formula & space group & system & theory & remark & ionization energy [eV] \\
\hline
BiSbSeTe2 & #160 & free-standing 2D crystal, 3 layers & PBE+D3(BJ) & doubtful & 4.9 \\
(001) Ca2VN3 surface & #15 & 5.7 Å film & GGA-PBEsol & - & 4.3 \\
(100) GeSc2SeTe3 surface & #44 & 5.7 Å film & PW91 & - & 4.9 \\
Ga3AsSb2 & P3m1 & (11-20) surface, 6.4 Å film & r2SCAN+D4 & - & 4.9 \\